Simulation summary

4H-SiC, point defect Al_Si, minimum-energy configuration at every charge state by HSE (remark: not checked against measurements) → defect relaxation volume for q = 0 3.6 Å³, dE_f/dε for biaxial strain in the (001) plane, tension positive, q = 0 -63 meV/%, strain derivative of the defect formation energy for uniaxial stress along [100] (tensile strain positive), charge state 0, minimum over defect orientations -72 meV/%, maximum ∂E_form/∂ε over orientations, uniaxial tension along [100] with lateral relaxation, charge state 0 -1 meV/%
monoclinic HfO2, Cu_i-N_O associate, minimum-energy configuration at every charge state by HSE (remark: not checked against measurements) → defect relaxation volume for q = 0 7.4 Å³, dE_f/dε for biaxial strain in the (001) plane, tension positive, q = 0 -135 meV/%, strain derivative of the defect formation energy under uniaxial tension along [100], charge state 0 -50 meV/%
diamond cubic Si, H_i-F_i associate, minimum-energy configuration at every charge state by r²SCAN → defect relaxation volume for q = 0 15.3 Å³, dE_f/dε for biaxial strain in the (001) plane, tension positive, q = 0 -117 meV/%, strain derivative of the defect formation energy for uniaxial stress along [110] (tensile strain positive), charge state 0, minimum over defect orientations -95 meV/%, maximum ∂E_form/∂ε over orientations, uniaxial tension along [110] with lateral relaxation, charge state 0 -15 meV/%